Calculated properties

- (010)-oriented wolframite-type nickel molybdate surface: HSE06, as a correction to r2SCAN+rVV10 HSE06 ionization potential 7.32 eV
- (110)-oriented MgLi6Te4 surface (Cmcm), against: InP: HSE06, as a correction to r2SCAN+rVV10 (remark: from the mean of two faces 0.5 eV apart) HSE06 ionization potential 5.26 eV, electron affinity χ calculated with HSE06 2.02 eV